DFT results

We ran PBEsol on HSE06 geometries on the Be-vacancy pair (Be_C–V_C) in cubic diamond (C) (charge -1, spin 1/2, about Cs symmetry, nucleus: Be with 3 C at 1.74 to 1.81 Å, part of the defect, 2.31 Å from the atom with the most spin) and found that its isotropic ⁹Be hyperfine coupling a is 3.49 MHz, its axial ⁹Be hyperfine coupling b (A∥ = a + 2b) is -0.80 MHz, its quadrupole coupling eQVzz/h of ⁹Be is -0.60 MHz and its net spin on the atom (in its Voronoi cell) is 0.006 electrons.
We ran DD-PBE0 on HSE06 geometries on the Be-Be pair (Be_B–Be_B) in h-BN (P6₃/mmc) (at the measured lattice, charge +1, spin 3/2, about C1 symmetry, nucleus: Be with 4 N at 1.62 to 1.95 Å, part of the defect, 1.62 Å from the atom with the most spin) and found that its isotropic ⁹Be hyperfine coupling a is 4.15 MHz, its axial ⁹Be hyperfine coupling b (A∥ = a + 2b) is 0.26 MHz, its quadrupole coupling eQVzz/h of ⁹Be is 0.84 MHz and its net spin on the atom (in its Voronoi cell) is 0.000 electrons.
We ran PBEsol on HSE06 geometries on Be on Ga's site next to Zn on Ga's site in wurtzite GaN (P63mc) (charge -1, spin 1/2, about C1 symmetry, nucleus: Be with 4 N at 1.80 to 1.83 Å, part of the defect, 1.81 Å from the atom with the most spin) and found that its isotropic ⁹Be hyperfine coupling a is 2.48 MHz, its axial ⁹Be hyperfine coupling b (A∥ = a + 2b) is -0.56 MHz, its quadrupole coupling eQVzz/h of ⁹Be is 0.23 MHz and its net spin on the atom (in its Voronoi cell) is 0.001 electrons.
When the Be-P pair (Be_Si–P_C) in 4H-SiC (4H polytype, charge 0, spin 1/2, on the hexagonal site of Si and the quasi-cubic site of C, about C1 symmetry, nucleus: Be with 3 C at 1.81 to 1.85 Å and 1 P at 2.12 Å, part of the defect, 2.12 Å from the atom with the most spin) is calculated with DFT-HSE06, the isotropic ⁹Be hyperfine coupling a is -5.74 MHz, the axial ⁹Be hyperfine coupling b (A∥ = a + 2b) is -1.03 MHz, the quadrupole coupling eQVzz/h of ⁹Be is 1.39 MHz, the field-gradient asymmetry η is 0.20, the net spin on the atom (in its Voronoi cell) is 0.061 electrons and the net s spin on the atom (in its PAW sphere) is 0.004 electrons.
We ran DD-PBE0 on HSE06 geometries on Be on Al's site next to Li on Al's site in wurtzite AlN (P63mc) (charge -1, spin 1, about C1 symmetry, nucleus: Be with 4 N at 1.78 to 1.84 Å, part of the defect, 1.78 Å from the atom with the most spin) and found that its isotropic ⁹Be hyperfine coupling a is 2.08 MHz, its axial ⁹Be hyperfine coupling b (A∥ = a + 2b) is -0.53 MHz, its quadrupole coupling eQVzz/h of ⁹Be is 0.23 MHz and its net spin on the atom (in its Voronoi cell) is -0.006 electrons.
We ran r2SCAN on HSE06 geometries on the Be-Zr pair (Be_Ga–Zr_Ga) in β-Ga₂O₃ (charge +1, spin 1/2, on the Ga site with 4 O at a mean 1.84 Å and the Ga site with 6 O at a mean 2.00 Å, about C1 symmetry, nucleus: Be with 4 O at 1.60 to 1.87 Å, part of the defect, 1.87 Å from the atom with the most spin) and found that its isotropic ⁹Be hyperfine coupling a is 3.28 MHz, its axial ⁹Be hyperfine coupling b (A∥ = a + 2b) is -1.04 MHz, its quadrupole coupling eQVzz/h of ⁹Be is 0.90 MHz and its net spin on the atom (in its Voronoi cell) is -0.009 electrons.